First-principles data

Compound  Symmetry  Case  Functional  Remark  Result
reaction ScCp2Cl* → ScCp2* + Cl* on Al/Sc-terminated Al3Sc(111) precovered with 6.9 Cl per nm²  -  slab cell with a surface area of 2.03 nm²  r2SCAN+rVV10//rev-vdW-DF2  the same calculation in rev-vdW-DF2 missed its lab check on clean surfaces' barriers; the barrier may be too high, as the path starts above the reactants' lowest state  energy of the transition state less that on the clean surface, both relative to the gas 0.73 eV
amorphous phase of In-Ga-Zn-O with 4:1:1 cation stoichiometry  -  In atom (bonded to 5 O at 2.04 to 2.54 Å), non-defective cell, melt-quench realization 7  r2SCAN with semicore states  such values missed their lab check, which had only other elements; a learned potential made the glass  quadrupole coupling C_Q of ¹¹⁵In 173 MHz
Ru substitution for Ni at the (101) TB in MnP-type NiSi  -  preferred segregation site, areal solute density 1/1.01 nm⁻²  r2SCAN meta-GGA  -  shortest Ru-Si distance from the solute 2.31 Å; shortest Ru-Ni distance from the solute 2.65 Å; Bader charge of the Ru solute -1.15 e; Voronoi volume of the Ru solute 12.4 Å³
C at an interstitial site near the interface between (1-100)-oriented 4H-SiC and its SiO2 overlayer  -  1.0 Å into the amorphous SiO2 from interface 2, bonded to 1 C + 1 O at charge +2, bonded to 1 C + 1 O + 1 Si at charge -2  TASK  one site in one model; includes a wider rearrangement of the stack; the defect moves or rebonds away from this site; not converged with the cell's size; the same calculation in HSE06 missed its lab check  effective correlation energy U (charge +1) -0.34 eV; effective correlation energy U (charge 0) 3.95 eV; effective correlation energy U (charge -1) 0.04 eV
reaction Co(iPr-amd)2(g) + Si2H6(g) → CoSi2(s) + 2 CH3CH(CH3)NCCH2(g) + 2 CH3CN(g) + C2H4(g) + 6 H2(g)  -  iPr-amd: N,N'-diisopropylacetamidinate  r2SCAN+rVV10//rev-vdW-DF2  this method missed its lab check, putting depositions too far uphill  electronic reaction energy 5.75 eV; reaction free energy with each gas at 1 bar (200 °C) -1.60 eV; reaction free energy with each gas at 1 bar (300 °C) -2.88 eV; reaction free energy with each gas at 1 bar (400 °C) -4.18 eV
amorphous In-Zn mixed oxide with a molar In-to-Zn ratio of 1:2  -  In atom (bonded to 5 O at 2.11 to 2.19 Å), non-defective cell, melt-quench realization 7  r2SCAN with semicore states  such values missed their lab check, which had only other elements; a learned potential made the glass  quadrupole coupling C_Q of ¹¹⁵In 190 MHz
Si2N2O  Cmc21  Mn on Si's site, charge -1, spin 2, about C1 symmetry, nucleus: Si with 1 O at 1.64 Å and 3 N at 1.68 to 1.74 Å, 3.0 Å from the atom with the most spin  DD-PBE0 on HSE06 geometries  the isotropic part lacks core polarization  isotropic ²⁹Si hyperfine coupling a -3.62 MHz; axial ²⁹Si hyperfine coupling b (A∥ = a + 2b) -0.61 MHz
a-InGaZnO4 cooled at a rate of 3 × 10¹² K/s  -  O atom (bonded to 2 In and 1 Ga; to 2 In and 2 Ga without the defect; 3.17 Å from the defect) at an O vacancy holding one H (charge -1; as H on metal; the missing O was bonded to 1 In, 1 Ga and 2 Zn; nearest metals Zn at 1.3 Å, Ga at 1.9 Å, Zn at 1.9 Å, In at 2.6 Å and Ga at 3.2 Å)  HSE06 on r2SCAN geometries  such values missed their lab check; a learned potential made the glass; it may ionize in a larger cell; metals trap two of the electrons, and in HSE06 such forms are almost never as stable as charge +1  quadrupole coupling C_Q of ¹⁷O -4.03 MHz
interstitial H atom near the interface of a SiO2 layer on Si(001)  -  z = 0.6 Å into a-SiO2 (z = 0 at interface 1), nearest bonded atoms 2 Si at q = +1 and 1 Si at q = -1  TASK  one site in one model; its depth differs with its charge; the same calculation in HSE06 missed its lab check  transition level above valence band of Si (+1/-1) 0.68 eV
m-zirconia  -  Si(Zr)-N(O) complex, charge 0, spin 1/2, on the O site with 4 Zr at a mean 2.21 Å, about C1 symmetry, nucleus: O with 3 Zr at 2.05 to 2.15 Å, 3.24 Å from the atom with the most spin  HSE06 hybrid DFT  this charge is never the stable one  isotropic ¹⁷O hyperfine coupling a -2.10 MHz; axial ¹⁷O hyperfine coupling b (A∥ = a + 2b) -1.81 MHz; quadrupole coupling eQVzz/h of ¹⁷O -0.68 MHz; field-gradient asymmetry η 0.44; net spin on the atom (in its Voronoi cell) 0.011 electrons; net p spin on the atom (in its PAW sphere) 0.008 electrons
wurtzite gallium nitride  P63mc  V(Ga)-In(Ga) complex, charge 0, spin 3/2, about Cs symmetry, nucleus: In with 4 N at 2.06 to 2.15 Å, part of the defect, 3.22 Å from the atom with the most spin  DD-PBE0 on HSE06 geometries  -  quadrupole coupling eQVzz/h of ¹¹⁵In -148 MHz; net spin on the atom (in its Voronoi cell) -0.002 electrons
H3PO4-facilitated water attack on cluster-modeled SiGe (SiH(GeH3)(OH)-GeH3) with Si-Ge bond rupture in an aqueous medium  -  3 more waters included explicitly, 1 mol dm⁻³ etchant, proceeds directly with no adduct  r2SCAN-D4/SMD//B3LYP-D4  this method missed its lab check; the change with temperature is unreliable; ωB97M-V's barriers for Ge and SiGe are far above those from measured etch rates  log10 of the Eyring rate per bond in s⁻¹ (80 °C, 1 mol/L of etchant) -2.3; log10 of the Eyring rate per bond in s⁻¹ (160 °C, 1 mol/L of etchant) -1.5
gaseous Te(SiMe3)2  -  name: bis(trimethylsilyl)tellurium  binary-encounter-Bethe (BEB) theory on G0W0 levels//ωB97X-D3(BJ)  not checked against measurements  electron-impact ionization rate coefficient (Maxwellian electrons, kT = 2 eV) 1.7e-15 m³/s; electron-impact ionization rate coefficient (Maxwellian electrons, kT = 3 eV) 1.1e-14 m³/s; electron-impact ionization rate coefficient (Maxwellian electrons, kT = 5 eV) 5.8e-14 m³/s; electron-impact ionization rate coefficient (Maxwellian electrons, kT = 10 eV) 2.6e-13 m³/s
an O vacancy with added H near the interface of orthorhombic Hf0.5Zr0.5O2(100) on amorphous SiO2  -  5.9 Å into the orthorhombic Hf0.5Zr0.5O2 from interface 1  HSE06 hybrid DFT  one site in one model; this method missed its lab check  transition level above valence band of orthorhombic Hf0.5Zr0.5O2 (+1/-1) 4.87 eV
amorphous La2Si2O7  -  reaction Si-O + HBr → Si-Br + H-O of one molecule with one Si-O bond, at one 1.66 Å bond picked for a low transition state, with the attacked Si bonded to 4 O, and the leaving O to 2 Si at an angle of 123° to the bond  PBE0-D3(BJ) on r2SCAN+rVV10 geometries  a learned potential made the glass  computed gap of the cell at Γ (before the molecule comes) 6.96 eV; computed gap of the cell at Γ (in the product) 6.74 eV
O vacancy near the interface of Hf0.5Zr0.5O2/SiO2 on Si(001)  -  0.1 Å into the amorphous Hf0.5Zr0.5O2 from interface 2, the first interface of SiO2 with Hf0.5Zr0.5O2, at a site bonded to 1 Si + 2 Zr  TASK  one site in one model; the defect moves or rebonds away from this site; includes a wider rearrangement of the stack; a lower state of another sort isn't counted; not converged with the cell's size; a lower structure may be missing; the same calculation in HSE06 missed its lab check  transition level above valence band of Si (+2/0) 0.62 eV